At the transition-state theory on r²SCAN+rVV10 level, the reaction HfCl4 → HfCl3* + Cl* at a full inhibitor layer of butylsilane (bound by SiH3(nBu) → SiC4H11* + ½ H2; 6.1 per nm²) on bare Cu(111) surface (surface cell area 1.48 nm², p = 10 Pa) (remark: not checked against measurements; a surface atom is drawn up, over an unknown barrier; from a constrained structure, not a true saddle; with estimated vibrations) shows an Ea(from adsorbed state, 250 °C) in the Arrhenius rate law of 4.98 eV, a log₁₀ of the Arrhenius prefactor for the surface reaction starting from the adsorbed state, in s⁻¹, at 250 °C of 12.7, a base-10 logarithm of the unimolecular rate constant from the adsorbed state in s⁻¹ at 250 °C of -35.2 and a log10 of the reaction probability per impingement at T = 250 °C of -49.8. According to RPBE//r²SCAN+rVV10, a full inhibitor layer of benzoic acid (bound by PhCOOH → C7H5O2* + ½ H2) on bare TiN(100) (1.78 nm² cell, 5.6 molecules per nm²) (remark: r2SCAN+rVV10 missed its lab check on layers' densities and losses; its electronic state is in doubt) has a mean reaction energy per molecule of -0.52 eV. According to transition-state theory on r²SCAN+rVV10, the reaction O-H* + MoF6 → O-MoF5* + HF on Si0.5Ge0.5(100) with Si-OH and Ge-H on every dimer, zigzagging between the two sides of the row (surface cell area 1.22 nm², p = 10 Pa) (remark: this method missed its lab check on sticking probabilities; an electron probably moves on adsorption; one random arrangement of the alloy) has a log10 of the net turnover frequency in s⁻¹ at 150 °C, neglecting competing reactions of 4.2, a log10 of the net turnover frequency in s⁻¹ at 250 °C, neglecting competing reactions of 3.8, a log10 of the net turnover frequency in s⁻¹ at 350 °C, neglecting competing reactions of 3.2 and a log10 of the net turnover frequency in s⁻¹ at 450 °C, neglecting competing reactions of 2.7. At the ωB97M-V//r²SCAN+rVV10 level, the reaction O-H* + Co(iPr-amd)2 → O-Co(iPr-amd)* + HiPr-amd (Co(iPr-amd)2 = bis(N,N'-diisopropylacetamidinato)cobalt) at a full inhibitor layer of (dimethylamino)trimethylsilane (bound by SiMe3(NMe2) + H* → SiC3H9* + C2H7N; 2.8 per nm²) on amorphous SiO2 surface bearing 4.1 OH groups per nm² (cell footprint 1.45 nm²) (remark: not checked against measurements; a higher saddle may lie on the way; from a constrained structure, not a true saddle; one patch of a glass that a learned potential made; the slab has a lower form; the true top may be higher) shows a saddle-point energy relative to the isolated reactants of 1.21 eV, an Ea from the adsorbed state of 2.17 eV and a change in transition-state energy on inhibition, inhibited minus uninhibited, most favourable site on each surface of 2.18 eV. According to transition-state theory on optB88-vdW//r²SCAN+rVV10, HfCl4 adsorbed on a full inhibitor layer of 1-hexene (bound by BuCHCH2 → C6H11* + ½ H2; 4.4 per nm²), less one molecule per cell, on bare Ru(0001) surface (surface cell area 1.57 nm², p = 10 Pa) (remark: not checked against measurements; it binds more strongly between the inhibitors; rates may be too high at low temperature; with estimated vibrations) has a common logarithm of the fraction of sites occupied by the intact molecule at equilibrium at 250 °C, disregarding reactions of -4.7. At the transition-state theory on rev-vdW-DF2//r²SCAN+rVV10 level, H2 adsorbed on a full inhibitor layer of butanoic acid (bound by nPrCOOH → C4H7O* + O* + ½ H2; 3.9 per nm²) on bare Mo(110) surface (surface cell area 1.54 nm², p = 10 Pa) (remark: r2SCAN+rVV10 missed its lab check on layers' densities and losses) shows a common logarithm of the fraction of sites occupied by the intact molecule at equilibrium at 250 °C, disregarding reactions of -11.7. At the ωB97M-V//r²SCAN+rVV10 level, the reaction [C2H4S2]H* + Ru(EtCp)2 → [C2H4S2]Ru(EtCp)* + EtCpH (Ru(EtCp)2 = bis(ethylcyclopentadienyl)ruthenium) at a full inhibitor layer of 1,2-ethanedithiol (bound by ethanedithiol + NH2* → C2H5S2* + NH3; 3.4 per nm²) on amorphous Si3N4 with 4.3 NH2 and 4.3 NH per nm² (1.16 nm² cell) (remark: not checked against measurements; its edge-sharing tetrahedra may be unusually reactive; one patch of a glass that a learned potential made; the reference layer relaxed to a lower form; the slab has a lower form) shows a saddle-point energy relative to the isolated reactants of 1.30 eV, an E(adsorbed products) − E(separated reactants) of 0.02 eV and a ΔE_rxn (separated reactants → separated products) of 0.64 eV. According to transition-state theory on ωB97M-V//r²SCAN+rVV10, the reaction Ru(EtCp)2 → Ru(EtCp)* + EtCp* (Ru(EtCp)2 = bis(ethylcyclopentadienyl)ruthenium) on bare amorphous HfO2 substrate (surface cell area 1.19 nm², p = 10 Pa) (remark: r2SCAN+rVV10 missed its lab check on sticking probabilities; a lower path may exist; crowded by its periodic images; one patch of a glass that a learned potential made; the product can fall back, so it assumes a further step that takes 1 s) has a log10 of the net turnover frequency in s⁻¹ at 150 °C, neglecting competing reactions of -18.0, a log10 of the net turnover frequency in s⁻¹ at 250 °C, neglecting competing reactions of -12.1, a log10 of the net turnover frequency in s⁻¹ at 350 °C, neglecting competing reactions of -9.6 and a log10 of the net turnover frequency in s⁻¹ at 450 °C, neglecting competing reactions of -8.8. At the transition-state theory on r²SCAN+rVV10 level, the reaction C4H9S* + H2O → BuSH + OH* at a full inhibitor layer of butanethiol (bound by BuSH → C4H9S* + ½ H2; 6.1 per nm²) on bare W(110) surface (surface cell area 1.48 nm², p = 10 Pa) (remark: this method missed its lab check on layers' densities and losses; includes a rearrangement of the surface) shows an Ea(from adsorbed state, 250 °C) in the Arrhenius rate law of 0.39 eV, a log₁₀ of the Arrhenius prefactor for the surface reaction starting from the adsorbed state, in s⁻¹, at 250 °C of 12.3 and a base-10 logarithm of the unimolecular rate constant from the adsorbed state in s⁻¹ at 250 °C of 8.5. According to transition-state theory on optB88-vdW//r²SCAN+rVV10, H2 adsorbed on Si(100)-(2×1), with one H on each dimer atom, carrying the product of Ru(chd)(CO)3 → Ru(chd)(CO)2* + CO (surface cell area 1.18 nm², p = 10 Pa) (remark: not checked against measurements) has a common logarithm of the fraction of sites occupied by the intact molecule at equilibrium at 250 °C, disregarding reactions of -7.2. According to r²SCAN+rVV10, dimethylbis(methylcyclopentadienyl)hafnium adsorbed on amorphous MoO3 with an OH density of 4.1 nm⁻², as a model of native Mo oxide (cell footprint 1.46 nm²) (remark: one patch of a glass that a learned potential made) has a change in the surface-normal dipole moment per cell on adsorption, positive if its positive end is on the vacuum side of 0.11 e Å, a ΔZPE for adsorption of 0.02 eV and a harmonic adsorption entropy at 250 °C and 1 bar of -186 J/(mol K). According to r²SCAN+rVV10, the reaction Ru(C5H5)Et(CO)* + H2 → RuH(C5H5)(CO)* + C2H6 on AlN(0001), with NH2 on three in four of the top Al atoms and NH3 on the rest, carrying the product of RuCpEt(CO)2 → Ru(C5H5)Et(CO)* + CO (1.00 nm² cell) (remark: not checked against measurements; other bonds change too; the gaseous product is hardly bound there; the polar slab has an unscreened field; the precursor's own reaction is doubtful) has an E(adsorbed products) − E(separated reactants) of -0.57 eV.